When AlH2(EtCp) adsorbed on Al/Ir-terminated IrAl(110) is calculated with rev-vdW-DF2 (remark: a bond is so stretched that an adsorbate may be little more than its pieces; a pose with a barely broken bond is lower; some starts fell apart, so it may be short-lived), the shortest bond from adsorbate Al to surface Ir is 2.46 Å, the shortest bond from adsorbate Al to surface Al is 2.88 Å, the shortest bond from adsorbate C to surface Ir is 2.27 Å, the shortest bond from adsorbate H to surface Ir is 1.64 Å, the longest C-C bond length within the adsorbate is 1.52 Å and the Al-C bond length within the adsorbate is 2.47 Å.

We ran HSE06-D3(BJ)//r2SCAN+rVV10 on the reaction O-Mo(NtBu)2(NMe2)* → O-Mo(NtBu)(NMe2)(NH)* + Me2C=CH2 (alkene elimination; following O-H* + Mo(NtBu)2(NMe2)2 → O-Mo(NtBu)2(NMe2)* + HNMe2; the grafted Mo is bonded to one O of the surface) on SiO2(101) surface (α-cristobalite) bearing 4.9 OH/nm² as single silanols (1.63 nm² slab cell) (remark: not checked against measurements) and found that its reaction energy (to the separated products) is 2.32 eV, its reaction energy (to the separated products, at the best site found) is 1.35 eV, its reaction energy (to the adsorbed products, before desorption) is 1.72 eV and its desorption energy of the gaseous product is 0.59 eV.

When WOF4* + SiH3* → WOF3* + SiH3F* on tetragonal WSi2(112) (Si termination) is calculated with r2SCAN+rVV10//rev-vdW-DF2 (remark: the same calculation in rev-vdW-DF2 missed its lab check; the path may rise further; only an estimate, as no saddle converged), the activation barrier from the separately adsorbed reactants is 0.03 eV.

We ran transition-state theory on ωB97M(2)//PBE0-D3(BJ) with Lindemann falloff on the gas-phase reaction AlH2(Me-amd) → AlH2(CH3) + CH3NCNCH3 (Me-amd: N,N'-dimethylacetamidinate) (remark: the same calculation in ωB97M-V missed its lab check on main-group rates; the saddle lies below the separated products; a bond opens before this saddle, over an unknown barrier) and found that its log10 of an upper bound on the rate constant in s⁻¹ (300 °C, in 100 Pa of N2) is -10.0.

We ran HSE06 (relaxed in HSE06) + transition-state theory with r2SCAN prefactors on a-InGaZnO4 containing one V_O (realization no. 6 of the 168-atom cell) (remark: a learned potential made the glass; not checked against measurements) and found that its log10 of the defect's diffusivity in cm²/s (at 100 °C, Fermi level at the conduction band minimum, with trapping at charge 0) is -19.7, its log10 of the defect's diffusivity in cm²/s (at 200 °C, Fermi level at the conduction band minimum, with trapping at charge 0) is -15.7, its log10 of the defect's diffusivity in cm²/s (at 300 °C, Fermi level at the conduction band minimum, with trapping at charge 0) is -13.3 and its log10 of the defect's diffusivity in cm²/s (at 400 °C, Fermi level at the conduction band minimum, with trapping at charge 0) is -11.6.

When the etch step *TiCl + HCl(g) → *TiCl-Cl + H (on 1 O) (HCl splitting its H-Cl bond; once the site has reacted with 1 HCl) on bare anatase TiO2(101) (1.16 nm² cell) is calculated with r2SCAN+rVV10 (remark: the saddle covers only a later part of the step), the Bader charge of the reacting Ti atom at the transition state is 2.31 e, the Bader charge of the reacting O atom at the transition state is -1.12 e, the Bader charge of the reacting Cl atom at the transition state is -0.51 e and the Bader charge of the reacting H atom at the transition state is 0.48 e.

We ran r2SCAN-D4//ωB97X-D3(BJ) on the gas-phase dissociation ZrHCl → ZrH + Cl (remark: not checked against measurements; a ground state's spin is unsure) and found that its bond dissociation energy at 0 K is 5.16 eV.

When interstitial Ni in wurtzite GaN (space group P63mc) (charge +2, spin 1, about C3v symmetry, nucleus: Ga with 4 N at 1.93 to 2.01 Å, 4.07 Å from the atom with the most spin, mean of 3 alike) is calculated with HSE06 (remark: the isotropic part lacks core polarization), the principal ⁶⁹Ga hyperfine value (smallest in size) is 26.4 MHz, the principal ⁶⁹Ga hyperfine value (middle in size) is 26.4 MHz and the principal ⁶⁹Ga hyperfine value (largest in size) is 38.4 MHz.

When a surface O atom (bonded to 2 H and Hf; donating 2 H bonds to O; 3.0 Å below the adsorbate-free surface's top heavy atom) beside intact adsorbed hexafluoroacetylacetone (enol) on OH-terminated amorphous HfO2 (6.7 OH nm⁻²) (adsorbate coverage of 0.84 per nm²) is calculated with r2SCAN on r2SCAN+rVV10 geometries (remark: one small patch, and a learned potential made the glass; at best metastable, as a reacted form is lower; a bond of the surface opens), the Bader charge of O (ground state) is -1.42 e and the Bader charge of O (with the core hole, counting its charge) is -1.07 e.

We ran r2SCAN on zinc blende GaN with Ca on 25% of the cation sites and Zr on 25% of the cation sites (stress-free, one quasi-random Ga24Ca12Zr12N48 cell) (remark: not checked against measurements) and found that its lattice constant a is 4.812 Å.

When gaseous Si(tBu)F2 (name: (tert-butyl)difluorosilicon) is calculated with CCSD(T)//ωB97X-D3(BJ), the adiabatic electron affinity is 1.76 eV.

When the band of the bend of OH bonded to three La (the 2nd highest in wavenumber of 6 such; one mode per cell) on hydroxylated h-La2O3(0001) (10.0 OH nm⁻²) (lateral cell size 1.2 nm²) is calculated with rev-vdW-DF2 (remark: such values missed their lab check in r2SCAN+rVV10; one of several forms of this termination), the harmonic wavenumber is 901 cm-1.

We ran r2SCAN+rVV10 on atomic O adsorbed on Ru(0001), with a quarter layer of O in hcp hollows (2×2) (0.99 adsorbates per nm²) (remark: a bond of the surface opens) and found that its shortest bond from adsorbate O to surface Ru is 1.97 Å.

When Si-terminated B20 CoSi(110) with a flat, clean surface (cut with its top layer 0.39 Å above the next (Si) layer, primitive surface cell) is calculated with PBEsol + Boltzmann transport (remark: the same calculation in r2SCAN missed its lab check on pure metals; leaves out conduction by topological surface states), the diffuseness 1 - p of electron scattering (share of drift momentum lost, 0 if specular) is 0.147, the added resistivity times thickness per surface of a thick film (averaged over current directions) is 27.64 μΩ cm nm, the added resistivity times thickness per surface of a thick film (current along [001]) is 32.75 μΩ cm nm, the added resistivity times thickness per surface of a thick film (current along [1-10]) is 22.59 μΩ cm nm, the diffuseness 1 - p of electron scattering (share of drift momentum lost, 0 if specular) (before relaxation) is 0.130 and the added resistivity times thickness per surface of a thick film (if it were fully diffuse) is 187.44 μΩ cm nm.

When the reaction [C4H9O3P]H* + HfCl4 → [C4H9O3P]HfCl3* + HCl at a full inhibitor layer of butylphosphonic acid (bound by BuPO3H2 → PC4H10O3* + H*; 3.8 per nm²) on clean C54-TiSi2(001) surface (supercell area 1.57 nm², p_gas = 10 Pa) is calculated with transition-state theory on optB88-vdW//r2SCAN+rVV10 (remark: not checked against measurements; a chelated product may be lower; the slab has a lower form; with estimated vibrations), the log10 of the net rate per site in s⁻¹, ignoring competing reactions (150 °C) is 4.1, the log10 of the net rate per site in s⁻¹, ignoring competing reactions (250 °C) is 4.1 and the log10 of the net rate per site in s⁻¹, ignoring competing reactions (350 °C) is 4.0.

When Ni substituting for Al at the Σ3 (112)[1-10] symmetric tilt grain boundary in NiAl with the CsCl structure (substituting on the most compressed Al site, one antisite atom per 0.80 nm²) is calculated with r2SCAN (remark: not checked against measurements), the segregation energy from a substitutional site in bulk NiAl (negative if bound) is 0.01 eV.

We ran PBE0-D3(BJ)//ωB97X-D3(BJ) on the reaction AlF(NH2)2(g) + e⁻ → Al(NH2)2⁻(g) + F(g) (remark: not checked against measurements) and found that its thermochemical threshold energy at 0 K is 5.67 eV.

We ran r2SCAN on HSE06 geometries on the v_Si–B_Ge center in zinc-blende GeSi (space group F-43m) (an ordered alloy, charge 0, spin 1/2, about Cs symmetry, nucleus: B with 3 Si at 2.03 Å, part of the defect, 4.38 Å from the atom with the most spin) (remark: in a test radical the isotropic part was over 25% off the all-electron value) and found that its isotropic ¹¹B hyperfine coupling a is 0.36 MHz and its axial ¹¹B hyperfine coupling b (A∥ = a + 2b) is 0.72 MHz.

When a surface Al atom (bonded to 4 O; 1.8 Å below the surface's top heavy atom; one of 9 alike) of bare amorphous Al2O3 is calculated with HSE06 ΔSCF on r2SCAN+rVV10 geometries (remark: one small patch, and a learned potential made the glass), the core-level Al 2p3/2 binding-energy shift (relative to the substrate's own line) is 0.05 eV.

We ran PBEsol on MoPt2 (space group Immm) (r²SCAN geometry, a < b < c setting) (remark: the lattice has imaginary phonons at 295 K in one or more functionals) and found that its ballistic conductance per area (across the (111) plane) is 1.07 ×10¹⁵ S/m².

When an isolated pair of neutral Al and Hf atoms (lowest electronic state found, relative to the separate atoms) is calculated with scalar-relativistic ωB97M-V (remark: not checked against measurements; lacks spin-orbit coupling, which matters here), the interaction energy (0.9 Å apart) is 174.6 eV, the interaction energy (1 Å apart) is 114.9 eV, the interaction energy (1.1 Å apart) is 75.66 eV, the interaction energy (1.2 Å apart) is 49.59 eV, the interaction energy (1.3 Å apart) is 32.51 eV and the interaction energy (1.4 Å apart) is 21.47 eV.

We ran r2SCAN+rVV10 on methoxytrimethylsilane adsorbed on bare molybdenum(110) (lateral cell area: 1.12 nm²) and found that its shortest distance from the molecule's O to the surface's Mo is 2.32 Å, its elongation of the molecule's most stretched Si-O bond on adsorption is 3 % and its net Bader charge of the adsorbed molecule is -0.11 e.

When Co on Si's site in 4H-SiC (space group P63mc) (on the hexagonal site of Si, net spin 4 μB at charge -1 and 3 μB at charge -2) is calculated with HISS (remark: the spin is unsure; from an extrapolated curve; such barriers missed their lab check, and real ones can be far lower), the classical capture barrier from the configuration-coordinate curves (hole capture at charge -2) is 2.32 eV.

When the loss of one H atom from adsorbed CHOH to the Ir(111) surface, leaving COH* and H* is calculated with rev-vdW-DF2 (remark: not checked against measurements), the reaction energy (each species adsorbed separately) is -0.67 eV.